Calculated properties

We ran r2SCAN+rVV10 on the reaction Hf(NEtMe)4 → C12H31HfN4* + H* (by C-H scission; Hf(NEtMe)4 = tetrakis(ethylmethylamido)hafnium) at a full inhibitor layer of trimethoxy(propyl)silane (bound by Si(nPr)(OMe)3 → SiC5H13O2* + CH2O* + ½ H2; 2.0 per nm²), less one molecule per cell, on clean (110) surface of tungsten (1.48 nm² cell) (remark: an unconfirmed saddle; the reference layer relaxed to a lower form) and found that its r‡(C–H) for the reacting atoms is 1.64 Å, its r‡(H–W) for the reacting atoms is 1.89 Å and its r‡(C–W) for the reacting atoms is 2.54 Å.

When the reaction Ru(EtCp)2 → C14H17Ru* + H* (by C-H scission; Ru(EtCp)2 = bis(ethylcyclopentadienyl)ruthenium) at a full inhibitor layer of trimethoxy(propyl)silane (bound by Si(nPr)(OMe)3 → SiC6H15O3* + ½ H2; 1.9 per nm²) on clean (0001) surface of ruthenium (1.57 nm² cell) is calculated with r2SCAN+rVV10 (remark: an unconfirmed saddle), the r‡(C–H) for the reacting atoms is 1.52 Å, the r‡(H–Ru) for the reacting atoms is 2.93 Å and the r‡(C–Ru) for the reacting atoms is 2.36 Å.